Computed values

Ti2Co2GeTe in P-4m2 / r2SCAN / bulk modulus B 160 GPa
Y4Sc3S8 in R-3m / r2SCAN / heat of formation -2.26 eV/atom
SrMg2As2 in P-3m1, (01-11)-oriented surface / r2SCAN+rVV10 / surface energy σ 0.67 J m-2
Ir2GaAl in Fm-3m / r2SCAN / volume per atom 13.6 Å^3/atom
Ni2PtCu2Al5 in P4/mmm / r2SCAN / heat of formation -0.56 eV/atom
TiWAs4 in C2/m, (001)-oriented surface, slab: large / the study of adsorption in BEEF-vdW (on RPBE's structures) / BEEF-vdW error estimate for E_ads(H) 0.09 eV / BEEF-vdW ensemble standard deviation of the CO adsorption energy 0.12 eV / BEEF-vdW error estimate for the adsorption energy of H relative to that of CO 0.13 eV
BaSnO3 in P63/mmc / r2SCAN / density 6.88 g/cm³ / atomization energy per atom 5.20 eV/atom [experiment: BaSnO3 (perovskite type, Pm-3m): density = 7.232 g/cm³ (X-ray cell volume)]
Fe5Ga3C in P63/mcm / r2SCAN / bulk modulus B 141 GPa